harmonic transition-state theory on optB88-vdW//rev-vdW-DF2 run on the reaction Al(N(CH3)2)3* → Al(N(CH3)2)2* + N(CH3)2* on Al/Ni-terminated NiAl(110) precovered with 1.2 iPr-amd per nm², 1.64 nm² cell, iPr-amd: N,N'-diisopropylacetamidinate (remark: the same calculation in rev-vdW-DF2 missed its lab check on clean surfaces' barriers; may be too fast, as any rise to the separated fragments isn't counted) finished: base-10 logarithm of the forward reaction rate constant in s⁻¹ at 200 °C = 4.6, base-10 logarithm of the forward reaction rate constant in s⁻¹ at 300 °C = 6.1, base-10 logarithm of the forward reaction rate constant in s⁻¹ at 400 °C = 7.2
harmonic transition-state theory on rev-vdW-DF2 run on dissociation of adsorbed Al(C₂H₅)₃Cl into adsorbed Al(C₂H₅)₂Cl and C₂H₅ on Al/Cu-terminated η2-CuAl(001) (axis setting b < c < a) (remark: this method missed its lab check on barriers) finished: base-10 logarithm of the forward reaction rate constant in s⁻¹ at 200 °C = 7.3, base-10 logarithm of the forward reaction rate constant in s⁻¹ at 300 °C = 8.2, base-10 logarithm of the forward reaction rate constant in s⁻¹ at 400 °C = 8.8, log10 of the backward rate constant in site⁻¹ s⁻¹ at 300 °C and unit coverages = 1.5
harmonic transition-state theory on rev-vdW-DF2 run on CH₃CH₂CH₂* dissociation to CH₃CH₂CH* + H* at the (100) surface of iridium (remark: this method missed its lab check on barriers) finished: base-10 logarithm of the forward reaction rate constant in s⁻¹ at 200 °C = 12.6, base-10 logarithm of the forward reaction rate constant in s⁻¹ at 300 °C = 12.7, base-10 logarithm of the forward reaction rate constant in s⁻¹ at 400 °C = 12.7, log10 of the backward rate constant in site⁻¹ s⁻¹ at 300 °C and unit coverages = 7.6
harmonic transition-state theory on r2SCAN+rVV10//rev-vdW-DF2 run on splitting of surface-bound MoOCl₄ into adsorbed MoOCl₃ and one chlorine adatom on the silicon-terminated (110) face of Mo₃Si precovered with 14.8 oxygen atoms per square nanometer, surface cell area 1.35 nm² (remark: the same calculation in rev-vdW-DF2 missed its lab check on clean surfaces' barriers; the surface itself rearranges; an adsorbed state may be short-lived; only a state on top of the layer, and a chemisorbed one may have been missed; it may split as it lands; the layer has a lower arrangement that the search missed; the layer rearranges into a higher form than its reference, and a lower one may exist; may be too fast, as any rise to the separated fragments isn't counted) finished: base-10 logarithm of the forward reaction rate constant in s⁻¹ at 200 °C = 12.1, base-10 logarithm of the forward reaction rate constant in s⁻¹ at 300 °C = 12.1, base-10 logarithm of the forward reaction rate constant in s⁻¹ at 400 °C = 12.1
harmonic transition-state theory on RPBE//rev-vdW-DF2 run on Rh(CH₂CHCH₂)(CO)₂(a) → Rh(CO)₂(a) + CH₂CHCH₂(a) on Rh(111) precovered with 7.9 × 10¹⁴ CO/cm², surface cell area 1.01 nm² (remark: the barrier may be too high, as the path starts above the reactants' lowest state; the layer rearranges into a higher form than its reference, and a lower one may exist; a lower path may have been missed; may be too fast, as any rise to the separated fragments isn't counted; the reactant is unbound in this method, so this means little) finished: base-10 logarithm of the forward reaction rate constant in s⁻¹ at 200 °C = 1.8, base-10 logarithm of the forward reaction rate constant in s⁻¹ at 300 °C = 4.3, base-10 logarithm of the forward reaction rate constant in s⁻¹ at 400 °C = 6.1
harmonic transition-state theory on r2SCAN+rVV10//rev-vdW-DF2 run on reaction Ti(C6H6)2* → Ti(cyclo[CCHCHCHCHCH])(C6H6)* + H* on Si/Ti-terminated Ti5Si3(0001) (remark: the same calculation in rev-vdW-DF2 missed its lab check on barriers; run without spin, with rev-vdW-DF2's change with spin added; the program warned about an electronic state) finished: base-10 logarithm of the forward reaction rate constant in s⁻¹ at 200 °C = 13.0, base-10 logarithm of the forward reaction rate constant in s⁻¹ at 300 °C = 13.0, base-10 logarithm of the forward reaction rate constant in s⁻¹ at 400 °C = 13.0, log10 of the backward rate constant in site⁻¹ s⁻¹ at 300 °C and unit coverages = -12.4, log10 of the reaction probability per gas-surface collision at 300 °C = 0.0
harmonic transition-state theory on r2SCAN+rVV10//rev-vdW-DF2 run on reaction Ru(C2H5)Cp(CO)2* → Ru(CH3CH)Cp(CO)2* + H* on Ru(0001) precovered with 5.0 O per nm², surface cell area 1.59 nm² (remark: the same calculation in rev-vdW-DF2 missed its lab check on clean surfaces' barriers; may be too fast, as any rise to the separated fragments isn't counted) finished: base-10 logarithm of the forward reaction rate constant in s⁻¹ at 200 °C = 8.7, base-10 logarithm of the forward reaction rate constant in s⁻¹ at 300 °C = 9.4, base-10 logarithm of the forward reaction rate constant in s⁻¹ at 400 °C = 9.8
harmonic transition-state theory on rev-vdW-DF2 run on dissociation of adsorbed HI into adsorbed H and I on Co/Si-terminated CoSi₂(110) (remark: this method missed its lab check on barriers) finished: base-10 logarithm of the forward reaction rate constant in s⁻¹ at 200 °C = 12.0, base-10 logarithm of the forward reaction rate constant in s⁻¹ at 300 °C = 12.1, base-10 logarithm of the forward reaction rate constant in s⁻¹ at 400 °C = 12.2, log10 of the backward rate constant in site⁻¹ s⁻¹ at 300 °C and unit coverages = 2.3, log10 of the reaction probability per gas-surface collision at 300 °C = 0.0
harmonic transition-state theory on r2SCAN+rVV10//rev-vdW-DF2 run on the reaction Mo((CH3)3CN)2(N(CH3)2)2* + H* → Mo((CH3)3CN)2(N(CH3)2)* + HN(CH3)2* on Si-terminated hexagonal MoSi2(10-11) (remark: the same calculation in rev-vdW-DF2 missed its lab check on barriers; a much lower path may exist; only an estimate, as no saddle converged) finished: common logarithm of the rate constant of the forward reaction in s⁻¹ per site, at 200 °C and unit coverages = -4.4, common logarithm of the rate constant of the forward reaction in s⁻¹ per site, at 300 °C and unit coverages = -1.4, common logarithm of the rate constant of the forward reaction in s⁻¹ per site, at 400 °C and unit coverages = 0.7, log10 of the backward rate constant in site⁻¹ s⁻¹ at 300 °C and unit coverages = -14.9
harmonic transition-state theory on rev-vdW-DF2 run on CH₂CCHC(ads) → CH₂C(ads) + CHC(ads) on Ni₂Al₃(101̄1) with Al termination (remark: this method missed its lab check on barriers) finished: base-10 logarithm of the forward reaction rate constant in s⁻¹ at 200 °C = -3.7, base-10 logarithm of the forward reaction rate constant in s⁻¹ at 300 °C = -0.7, base-10 logarithm of the forward reaction rate constant in s⁻¹ at 400 °C = 1.4, log10 of the backward rate constant in site⁻¹ s⁻¹ at 300 °C and unit coverages = 0.0
harmonic transition-state theory on RPBE//rev-vdW-DF2 run on hydrogen loss from adsorbed CH₃CH(CH₂)NCHCH (CH₃CH(CH₂)NCHCH* → CH₃C(CH₂)NCHCH* + H*) on the Ni/Si-terminated NiSi(010) slab with bulk axes b < a < c finished: base-10 logarithm of the forward reaction rate constant in s⁻¹ at 200 °C = 4.2, base-10 logarithm of the forward reaction rate constant in s⁻¹ at 300 °C = 5.8, base-10 logarithm of the forward reaction rate constant in s⁻¹ at 400 °C = 6.9, log10 of the backward rate constant in site⁻¹ s⁻¹ at 300 °C and unit coverages = 6.4
harmonic transition-state theory on rev-vdW-DF2 run on splitting of surface-bound SiHCl₃ into adsorbed SiHCl₂ and one chlorine adatom on the silicon-terminated (101̄2) face of NbSi₂ precovered with 16.9 niobium atoms per square nanometer, surface cell area 1.53 nm² (remark: this method missed its lab check on clean surfaces' barriers; the surface itself rearranges; the layer rearranges into a lower form than its reference; an adsorbed state may be short-lived; it may split as it lands; counts from the reactant's rearranged layer; the layer is metastable; the path may rise further; only an estimate, as no saddle converged; may be too fast, as any rise to the separated fragments isn't counted; a reactant or product has no intact minimum) finished: base-10 logarithm of the forward reaction rate constant in s⁻¹ at 200 °C = 9.5, base-10 logarithm of the forward reaction rate constant in s⁻¹ at 300 °C = 9.9, base-10 logarithm of the forward reaction rate constant in s⁻¹ at 400 °C = 10.3